Computed values

formula; space group; method; remark; ΔE_mix vs. R3 WRu₃Ge₄ and R3 MoRu₃Ge₄ [meV atom⁻¹]
MoWRu₆Ge₈; R3; SCAN+rVV10; doubtful: it includes the strain energy of another functional's geometry; -3.541